Nb on the Ti site in tetragonal Ti2TaCo3 (space group P4/mmm, no. 123) (substitution level 1/8) was studied in MS-PBEl (remark: doubtful: it includes the strain energy of another functional's geometry), where its energy of substitution equals 1.14 eV. Within BEEF-vdW, Bi on the Sb site (site 2 of 2) in rhombohedral CaRhSb2 (space group R3m, no. 160) (substitution level 1/16) (remark: doubtful: it includes the strain energy of another functional's geometry) is found to have an energy of substitution of 0.40 eV. Zn on the Ga site in trigonal In3GaAl4P8 (space group P3m1, no. 156) (substitution level 1/4) was studied in MACE-MPA-0 (machine-learned potential), where its energy of substitution equals 0.29 eV. Se on the Te site in tetragonal CuZn2GaTe4 (space group I-42m, no. 121) (substitution level 1/20) was studied in SevenNet-0 (machine-learned potential), where its energy of substitution equals -0.29 eV. Sr substituting for Cd in CdSe (space group Fm-3m) (1 in 16) was studied in PBEsol, where its energy of substitution equals -2.99 eV. Within optB88-vdW, Zn substituting for Cu in YCuOSe (space group P4/nmm) (1 in 8) (remark: doubtful: it includes the strain energy of another functional's geometry) is found to have an energy of substitution of 0.92 eV. Within PBEsol, B substituting for N in Zr6CN (space group P-31c) (1 in 4) is found to have an energy of substitution of 3.62 eV. Within HSE06, Zr on the Ti site (site 2 of 3) in orthorhombic TiTaO4 (space group Cmm2, no. 35) (substitution level 1/6) (remark: doubtful: it includes the strain energy of another functional's geometry) is found to have an energy of substitution of 0.06 eV.